DFT results

PET-OMAD-S+D3(BJ) (machine-learned potential) run on YAlIn2N4 (space group R-3m) finished: volume = 11.7 Å³/atom
rigid-ion Morse (force field) run on Sr2ZrSnO6 (space group I4/m) finished: volume = 13.7 Å³/atom
LDA run on ordered Ga0.25Al0.75As (space group R3m) finished: volume = 22.3 Å³/atom
PET-OMat-S (machine-learned potential) run on Ga4Al4P3N5 (space group I-42m) finished: volume = 14.2 Å³/atom
PET-MAD-S 1.6 (machine-learned potential) run on PbCdSSe (space group R3m) finished: volume = 29.0 Å³/atom
PBEsol run on ordered Cd0.5Zn0.5O (space group Pmn21) finished: volume = 13.7 Å³/atom
PBE run on GaAlO3 (space group R32) finished: volume = 9.4 Å³/atom
r2SCAN run on SnGe (space group F-43m) finished: volume = 28.8 Å³/atom